r2SCAN predicts that As2 Mn1 Zr6 (space group P-62m, no. 189) has a density of electronic states at ε$_F$ of 0.61 per eV per atom.
r2SCAN+rVV10 predicts that Ba1 P3 Pa1 Zn1 (space group P2$_1$/m, no. 11) has an occupied Zn 3d band center relative to the valence band maximum of -6.70 eV, a P 3p electron count per atom (filled states) of 4.1 and an occupied P 3p band center relative to the valence band maximum of -1.57 eV.